Calculated properties

MgZnO$_2$ (Pmc2₁) with 12.5% Nb substitution for Zn (2.6×10²¹ cm⁻³) (ordered alloy, periodic array of neutral dopants, at the undoped r2SCAN lattice, site symmetry m, no spin-orbit coupling) was studied in TASK on r²SCAN geometries (remark: not checked against measurements; the host is distorted throughout the cell; another form is close in energy, and other methods may prefer it), where its centroid of the third-lowest spin-majority Nb d resonance in the CB relative to E$_{VBM}$ equals 8.07 eV, its bottom of the third-lowest majority-spin Nb d level in the conduction band (above the valence band edge) equals 7.34 eV, its top of the third-lowest majority-spin Nb d level in the conduction band (above the valence band edge) equals 9.13 eV, its filling of the third-lowest majority-spin Nb d level in the conduction band equals 0.0 % and its share on Nb of the third-lowest majority-spin Nb d level in the conduction band equals 34 %.
Within PBEsol on HSE06 geometries, a nearest-neighbor Mg$_{\mathrm{In}}$–Zr$_{\mathrm{In}}$ pair in bixbyite diindium trioxide [Ia-3] (charge +1, spin 1/2, on the In site with 6 O at a mean 2.18 Å and the In site with 6 O at a mean 2.19 Å, about C1 symmetry, nucleus: Zr with 6 O at 2.05 to 2.20 Å, part of the defect, 4.98 Å from the atom with the most spin) is found to have a C$_Q$(⁹¹Zr) of 33.2 MHz and a net spin within the atom's Voronoi cell of 0.000 electrons.
the removal of one chlorine atom from an isolated TiCl$_4$(OH$_2$) molecule to leave TiCl$_3$(OH$_2$) was studied in CCSD(T)//ωB97X-D3(BJ) (remark: not checked against measurements; some of this molecule's thresholds have a large triples correction), where its bond strength (BDE, 0 K) equals 3.34 eV.
Within r²SCAN+rVV10, the reaction ZrH3* + F* → ZrH3F(g) at the added Zr atom (originally bonded to 6 F) on β-ZrF$_4$(100) plus one ZrF$_4$ formula unit (1.54 nm² cell) (remark: not checked against measurements) is found to have a desorption energy (E$_{des}$) of the etch product of 2.97 eV.